First-principles data

With r²SCAN ΔSCF, we obtain for Si incorporated on the Al sublattice neighboring Ge incorporated on the Al sublattice in α-Al<sub>2</sub>O<sub>3</sub> in R-3c, No. 167 (charge -2, atom: O with 1 Si at 1.63 Å and 2 Al at 1.84 to 1.86 Å, 1.6 Å from the defect) (remark: such values missed their lab check) a core-level O 1s binding-energy shift (relative to the perfect crystal) of -0.18 eV, an initial-state part of the O 1s shift (relative to the perfect crystal) of -0.17 eV and a final-state (screening) part of the O 1s shift (relative to the perfect crystal) of -0.01 eV. With r²SCAN+rVV10//rev-vdW-DF2, we obtain for the dissociation step *Rh(CH<sub>3</sub>)(PF<sub>3</sub>)<sub>2</sub> → *Rh(PF<sub>3</sub>)<sub>2</sub> + *CH<sub>3</sub> on the (211) facet of Rh (remark: the same calculation in rev-vdW-DF2 missed its lab check; the slab's lower magnetic state isn't used) an activation barrier from the adsorbed reactant of 0.08 eV. With BEEF-vdW on rev-vdW-DF2 geometries, we obtain for an ordered monolayer of the carboxylic acid C13H10O2 (R-COOH → RCOO* + H*, R = biphenyl-4-yl, H* on a surface anion) on (001) face of bare monoclinic WO<sub>3</sub> (remark: this kind of calculation missed its lab check; at one density or more, protons moved, so the layer isn't quite the equation's product) a packing density with the lowest energy per molecule (out of 1.84 and 3.69) of 3.69 molecules/nm². With r²SCAN+rVV10, we obtain for the reaction [C2H3O2]* + Mo(NtBu)2(NMe2)2 → NMe2* + [C2H3O2]Mo(NtBu)2(NMe2) (Mo(NtBu)2(NMe2)2 = bis(tert-butylimido)bis(dimethylamido)molybdenum) at a full inhibitor layer of acetic acid (bound by AcOH + NH2* → C2H3O2* + NH3; 4.3 per nm²), less one molecule per cell, on amorphous Si<sub>3</sub>N<sub>4</sub> surface with 4.3 NH<sub>2</sub> nm⁻² and 4.3 NH nm⁻² (surface cell area 1.16 nm²) (remark: not checked against measurements; an unconfirmed saddle; its edge-sharing tetrahedra may be unusually reactive; one patch of a glass that a learned potential made; the slab has a lower form) a transition-state energy (relative to the separated reactants) of 1.25 eV and an activation barrier (from the adsorbed state) of 2.24 eV.